Simulation summary

Calculations on p-type carriers in Ag2GeTe3 in #9 with r2SCAN with spin–orbit coupling (remark: The undoped crystal's own electrons and holes change the coefficient by 10 μV/K or more up to 10¹⁹ per cm³ at 300 K, up to 10¹⁹ at 600 K and up to 10²⁰ at 900 K, and the second set's often at heavier doping and lower temperature too. Those values, of which some even have their sign reversed, hang on the gap, and on giving electrons and holes the same relaxation time. r2SCAN usually makes a gap too narrow. HSE06 gives these bands a gap of 0.27 eV) yield a Seebeck coefficient α for a doping density of 1e+18/cm³ at 900 K of -20 μV K⁻¹, a Seebeck coefficient α for a doping density of 1e+19/cm³ at 900 K of 10 μV K⁻¹, a Seebeck coefficient α for a doping density of 1e+20/cm³ at 900 K of 169 μV K⁻¹ and a Seebeck coefficient α for a doping density of 1e+21/cm³ at 900 K of 92 μV K⁻¹.